formula & case & theory & remark & result \\
\hline
gaseous HfEtCl & name: chloro(ethyl)hafnium & ωB97M-V//ωB97X-D3(BJ) & not checked against measurements; the spin-orbit correction may lower a closed shell slightly too much & vertical IE 7.24 eV; adiabatic IE with rearrangement upon ionization 6.66 eV; vertical first electron affinity 0.59 eV; AEA 0.72 eV \\
α-SiO2(0001) (quartz) bearing 9.7 geminal Si-OH groups per nm² & ordered monolayer of the silanetriol C12H25F3O3Si (O-H* + R-Si(OH)3 → O-Si(OH)2R* + H2O, R = 12,12,12-trifluorododecyl) & r2SCAN+rVV10 on rev-vdW-DF2 geometries & not checked against measurements; the silanes aren't cross-linked; a small difference, which magnifies errors; at one density or more, includes a rearrangement of the surface & grafting energy per additional molecule between grafting densities of 3.25 and 4.87 nm⁻² (negative = favourable) -1.5 eV \\
TiN(100) clean surface & reaction Hf(NMe2)3* → Hf(NMe2)2* + NMe2* (further dissociation; following Hf(NMe2)4 → Hf(NMe2)3* + NMe2*; the grafted Hf is bonded to one N of the surface), 1.16 nm² cell & r2SCAN+rVV10 & its electronic state is in doubt; other bonds change too & ΔZPE of reaction 0.00 eV \\
gas-phase reaction MoCl4(NCMe)2 + H2 → MoHCl3(NCMe)2 + HCl & NCMe: acetonitrile & transition-state theory on ωB97M-V//PBE0-D3(BJ) & not checked against measurements; oxidative addition wasn't searched & base-10 logarithm of the per-molecule reaction rate in s⁻¹ at 200 °C and p(co-reactant) = 100 Pa -10.8; base-10 logarithm of the per-molecule reaction rate in s⁻¹ at 300 °C and p(co-reactant) = 100 Pa -8.3; base-10 logarithm of the per-molecule reaction rate in s⁻¹ at 400 °C and p(co-reactant) = 100 Pa -6.5 \\
SiH2Cl2/Si(100)-(2×1) with OH and H on opposite ends of each dimer and every OH on the same side of the row & coverage 0.85 per nm², intact & RPA@PBEsol//r2SCAN+rVV10 & not checked against measurements & E_slab+ads − E_slab − E_ads,free -0.35 eV \\
amorphous phase of In-Ga-Zn-O with 2:1:1 cation stoichiometry & In atom (with a share of the trapped electrons; neighbours O at 2.14, 2.28 and 2.31 Å; nearest metal In at 3.00 Å; 2.92 Å from the defect) at an O vacancy holding one H (charge -1; as H on metal; the missing O was bonded to 4 In; nearest metals In at 1.9 Å, In at 2.4 Å, In at 2.7 Å, In at 2.9 Å and In at 3.5 Å) & r2SCAN meta-GGA & not checked against measurements; a learned potential made the glass; it may ionize in a larger cell; metals trap two of the electrons, and in HSE06 such forms are almost never as stable as charge +1; without the cell's charged background, about 0.2 eV higher per unit of positive charge; with the core hole its sign may differ & In 1s BE shift (initial state only) vs. mean In BE of the defect-free film 0.20 eV; initial-state contribution to the In 1s binding energy shift, referenced to the same atom with no defect present -0.08 eV \\
4H-SiC slab with SiO2-covered polar surfaces & O atom (bonded to 1 C at 1.47 Å and 1 Si at 1.64 Å with an angle of 115°; bonded to the added C; 0.8 Å into the amorphous SiO2 from the interface at the Si face (0001) of 4H-SiC) at interstitial C (charge 0; 1.0 Å into the amorphous SiO2 from the interface at the Si face (0001) of 4H-SiC) in a stack & r2SCAN ΔSCF on HSE06 geometries & atoms' shifts narrowly missed their lab check; one small model of the interface; a bond of the stack has broken & XPS binding-energy shift of O 1s from the same atom's defect-free value -0.41 eV \\
Mg substituting for Si at the Σ11 (113)[1-10] symmetric tilt grain boundary in fluorite CoSi2 & substituting on the most open Si site, one solute atom per 0.94 nm² & r2SCAN meta-GGA & not checked against measurements & solute segregation energy, referenced to a substitutional site in bulk CoSi2 (negative values favour segregation) -1.24 eV \\